HLE17 gives Cr3C2 (space group Cmcm) (+2.4% uniaxial strain along [010], other dimensions held) a computed band gap of 0.00 eV. Experiment gives unstrained Cr3C2 (Pnma) a band gap of 0 eV (metallic, no gap).